First-principles data

formula & symmetry & case & theory & remark & result \\
\hline
SnP₂S₆ & R3 & two-dimensional (2D) nanosheet, 1-layer-thick film & HSE06@PBE & - & calculated min. direct gap 2.262 eV \\
PbSiGe₂ (112̄0) surface & R3m & 6.3 Å slab & DFT-PBE & - & E_vac − E_F 4.18 eV \\
YScAlN₃ & P3m1 & S_N (next to 3 Al and 3 Sc), 1 out of 12 & DFT-PBEsol & - & calculated widest gap in the density of states around E_F 0.305 eV; calculated HOMO-LUMO gap 0.000 eV \\
Lu₄SO₅ & C2 & - & DFT-r2SCAN & - & m_e* 0.39 m_0 \\
ordered Mg₀.₆Zn₀.₄O (001) surface & Immm & 15.0 Å slab & PBE+D3(BJ) & doubtful: it includes the strain energy of another functional's geometry & specific surface energy 2.54 J/m^2 \\
Ag₄B₃C & P6̄m2 & - & DFT-r2SCAN & doubtful: the cell and its end members may not have kept one structure & E_mix (ref. AgB and AgC, both P63/mmc) -42.61 meV atom⁻¹ \\
HfTiSi₂O₈ & I4̄m2 & N_O (site 2 of 2), 1 out of 24 & vdW-DF-cx & - & M_tot per cell 1 μB; largest atomic spin magnetic moment 0.759 μB \\
BaAg2S2 & C2/m & As substituting for S, under -3% of biaxial strain in the (10-10) plane, 12.5% As & DFT-PBEsol & - & a 7.723 Å; lattice parameter b 4.185 Å; c lattice constant 6.933 Å; avg. dopant–NN distance (4 neighbors) 2.569 Å; change in average atomic volume 0.791 % \\
BiSbSe₂Te & C2/m & - & PBE+D3(BJ) & - & formation energy from the elements -0.25 eV atom⁻¹ \\
AuCrS₂ (112̄0) surface & R3̄m & 5.3 Å slab & DFT-PBE & - & E_vac − E_F 5.09 eV \\
Pb6SSe3Te2 & P3m1 & Li substituting for Pb (site 6 of 6), 1 in 18 & r2SCAN+rVV10 & - & ΔE_sub -0.35 eV \\
wurtzite MgTe & P63mc & (11-20) surface, 20.5 Å film & DFT-PBEsol & - & mean nearest-neighbour (NN) spacing 2.764 Å; film thickness t from the outermost nuclear positions 18.63 Å; minimum atomic pair distance r_min 2.713 Å \\
ordered SnS₁.₂₅Se₀.₇₅ & R3m & - & DFT-PBE & - & average volume per atom 25.9 Å3/atom \\
InCu₃O₂ (0001) surface & R3̄m & 9.8 Å slab & DFT-PBEsol & - & E_vac − E_F 4.64 eV \\
LaSO (110) surface & Cmce & 5.4 Å slab & revPBE & doubtful: it includes the strain energy of another functional's geometry & specific surface energy 0.81 J/m^2 \\
TiGeO₄ (010) surface & Cmmm & 16.3 Å slab & vdW-DF2 & doubtful: it includes the strain energy of another functional's geometry & specific surface energy 0.97 J/m^2 \\
MnCo (112̄0) surface & P6̄m2 & 8.5 Å slab & DFT (LDA) & doubtful: it includes the strain energy of another functional's geometry & specific surface energy 4.09 J/m^2 \\
pyrite-type CdS₂ (001) surface & - & 9.4 Å slab & DFT-PBEsol & - & specific surface energy 0.33 J/m^2 \\
Ti₃CN₂ (100) surface & C2/m & 9.0 Å slab & DFT (LDA) & - & density of states within about 0.2 eV of the Fermi energy 0.420 states/eV per atom \\
NbWS₃Te & P3m1 & Ta_Nb, 1 out of 4 & rev-vdW-DF2 & doubtful & density of states within about 0.4 eV of the Fermi energy 0.470 states/eV per atom \\
pyrochlore silver antimonate & - & Au_Ag, 1 out of 8 & DFT-PBEsol & - & a 10.29 Å; avg. dopant–NN distance (6 neighbors) 2.544 Å; change in average atomic volume -0.018 % \\
ScAl3O6 & R3 & F substituting for O (site 1 of 2), 1 in 24 & r2SCAN+rVV10 & doubtful: it includes the strain energy of another functional's geometry & ΔE_sub 2.93 eV \\
FePt₄Ni₃ & P4̄m2 & - & WC & - & density of states within about 0.4 eV of the Fermi energy 1.108 states/eV per atom; near-E_F spin polarization -28.92 %; largest atomic spin magnetic moment 3.039 μB \\
W2S3Se & Pmn21 & sheet, 3 layers & DFT-HSE06 & doubtful & E_vac − E_VBM 5.92 eV \\
VCoSi & F4̄3m & - & DFT-PBE & - & a 5.417 Å \\
GeSb2Se2Te2 & R3m & - & DFT (LDA) & - & m_e* 0.12 m_0 \\
ordered Hg₀.₅Zn₀.₅S & R3m & - & DFT-r2SCAN & - & hole effective mass (harmonic mean over directions) 0.261 m_0 \\
BaCu2Ga & R-3m & (11-20) surface, 8.7 Å film & DFT-PBEsol & - & calculated E_g 0.00 eV \\
Hf4ZrSe10 & C2/m & sheet, 1 layer & PET-OMAD-S+D3(BJ) (machine-learned potential) & - & formation energy from the elements -1.13 eV atom⁻¹ \\
Ge₃STe₂ & Cm & neutral S_Ge (site 3 of 3), supercell size: 24 atoms & DFT-PBE & - & calculated HOMO-LUMO gap 0.000 eV \\
Na₂ZnGeO₄ (010) surface & C2/m & 7.6 Å slab & DFT-PBE & - & specific surface energy 0.76 J/m^2 \\
GeBiTe₂ & P2/m & - & DFT-PBEsol & - & density of states within about 0.2 eV of the Fermi energy 0.498 states/eV per atom; average Fermi velocity 7.818 10⁵ m/s \\